[LDA] orthorhombic Ni5Ge [Cmmm, No. 65]: density of states within about 0.2 eV of the Fermi level = 1.400 states/eV per atom, largest spin moment on one atom = 0.000 μB
[vdW-DF2] hexagonal Ti4AuC2Sb [P-6m2, No. 187]: density of states within about 0.2 eV of the Fermi level = 0.836 states/eV per atom
[optB88-vdW] cubic ScTiMo4 [F-43m, No. 216]: density of states within about 0.2 eV of the Fermi level = 0.805 states/eV per atom
[r2SCAN] TiP-type zirconium monoarsenide [P6_3/mmc, No. 194], +5.4% [11-20]/[0001] shear strain: density of states within about 0.2 eV of the Fermi level = 0.325 states/eV per atom, energy relative to the unstrained cell = 21.17 meV/atom, shear stress = 6.105 GPa
[r2SCAN] tetragonal Hf4AgCu [P4/mmm, No. 123]: density of states within about 0.2 eV of the Fermi level = 0.461 states/eV per atom, Drude plasma energy (mean over directions) = 3.173 eV, Drude plasma energy (in the basal plane) = 3.462 eV, Drude plasma energy (along c) = 2.496 eV, resistivity times mean free path, ρλ (mean over directions) = 20.30 10⁻¹⁶ Ω m², resistivity times mean free path, ρλ (in the basal plane) = 16.70 10⁻¹⁶ Ω m²
[vdW-DF2] rhombohedral SnGe3 [R3m, No. 160], +0.5% equibiaxial strain in (0001): density of states within about 0.2 eV of the Fermi level = 0.153 states/eV per atom, mean Fermi velocity = 5.523 10⁵ m/s, energy relative to the unstrained cell = 0.329 meV/atom, mean in-plane stress, positive in tension = 0.425 GPa
[HSE06] Fe2P-type Pd2Ge, +3% equibiaxial strain in (0001): density of states within about 0.2 eV of the Fermi level = 0.191 states/eV per atom, energy relative to the unstrained cell = 8.448 meV/atom, mean in-plane stress, positive in tension = 2.528 GPa
[PBEsol] Ta3Co [P4/mmm]: density of states within about 0.2 eV of the Fermi level = 0.900 states/eV per atom, mean Fermi velocity = 3.901 10⁵ m/s, shear modulus (Hill average) = 59.41 GPa, Young's modulus (Hill average) = 163.7 GPa, elastic constant C11 = 293.5 GPa, elastic constant C12 = 218.7 GPa
[r2SCAN] Nb2PtAl3 [Cmmm], -1% biaxial strain in the (001) plane: density of states within about 0.2 eV of the Fermi level = 0.285 states/eV per atom, energy relative to the unstrained cell = 2.637 meV/atom, mean in-plane stress, positive in tension = -2.859 GPa
[PBEsol] cubic TiIrCoAl [F-43m, No. 216], constrained to the HfIrCoAl lattice: density of states within about 0.2 eV of the Fermi level = 0.368 states/eV per atom, mean Fermi velocity = 3.474 10⁵ m/s, spin polarisation near the Fermi level = 91.28 %, largest spin moment on one atom = 1.025 μB
[HSE06] orthorhombic ZrTa2C [Cmmm, No. 65], -1% equibiaxial strain in (001): density of states within about 0.2 eV of the Fermi level = 0.448 states/eV per atom, mean Fermi velocity = 4.598 10⁵ m/s, energy relative to the unstrained cell = 4.807 meV/atom, mean in-plane stress, positive in tension = -4.865 GPa
[LDA] cubic Y3SnC [Pm-3m, No. 221], constrained to the Y3PbC lattice: density of states within about 0.2 eV of the Fermi level = 0.420 states/eV per atom
[PBEsol+SOC] tetragonal ScTa2Ru3 [P4/mmm, No. 123], constrained to the LaTa2Ru3 lattice: density of states within about 0.2 eV of the Fermi level = 0.709 states/eV per atom
[BEEF-vdW] rhombohedral Y2NS [R3m, No. 160]: density of states within about 0.2 eV of the Fermi level = 0.478 states/eV per atom, mean Fermi velocity = 3.535 10⁵ m/s
[LDA (VWN)] tetragonal BaNiSn3 [I4mm, No. 107], +2% equibiaxial strain in (001): density of states within about 0.2 eV of the Fermi level = 0.426 states/eV per atom
[r2SCAN+SOC] rhombohedral Hg3CdSSe3 [R3m, No. 160]: density of states within about 0.2 eV of the Fermi level = 0.413 states/eV per atom
[HSE06] rhombohedral HgSnAsSb [R3m, No. 160]: density of states within about 0.2 eV of the Fermi level = 0.037 states/eV per atom
[vdW-DF] monoclinic MgAgAl4 [C2/m, No. 12], +2.4% biaxial (001) strain at constant perpendicular cell length: density of states within about 0.2 eV of the Fermi level = 0.400 states/eV per atom, energy relative to the unstrained cell = 8.503 meV/atom, mean in-plane stress, positive in tension = 2.618 GPa
[r2SCAN+SOC] orthorhombic Ba2ZnCd3Ge4 [C222, No. 21], constrained to the Ba2MgCd3Ge4 lattice (remark: doubtful): density of states within about 0.2 eV of the Fermi level = 0.296 states/eV per atom
[BEEF-vdW] α-TiPt, +2.25% [100]/[010] shear strain: density of states within about 0.2 eV of the Fermi level = 1.097 states/eV per atom, mean Fermi velocity = 3.183 10⁵ m/s, energy relative to the unstrained cell = 1.621 meV/atom, shear stress = 1.432 GPa
[PBEsol] HfZrCoNi [Amm2]: density of states within about 0.2 eV of the Fermi level = 0.790 states/eV per atom, mean Fermi velocity = 3.054 10⁵ m/s
[HSE06] PdIn [Pm-3m], +2.25% uniaxial strain along [111]: density of states within about 0.2 eV of the Fermi level = 0.266 states/eV per atom, mean Fermi velocity = 12.94 10⁵ m/s, energy relative to the unstrained cell = 4.703 meV/atom, uniaxial stress, positive in tension = 2.809 GPa
[HSE03] tetragonal Ni4Zn3Al [I4/mmm, No. 139]: density of states within about 0.2 eV of the Fermi level = 0.301 states/eV per atom
[TM] tetragonal BaRh2Sb2 [I4/mmm, No. 139]: density of states within about 0.2 eV of the Fermi level = 0.703 states/eV per atom